Within drift-diffusion with HSE06 capture coefficients and PBE+U band edges corrected to HSE06, mercury in a 1000 nm thick film of Ga₁₆In₂₀N₃₆ with a doping level of 1×10^18 cm^-3 is found to have an open-circuit voltage Voc of 1.08 V.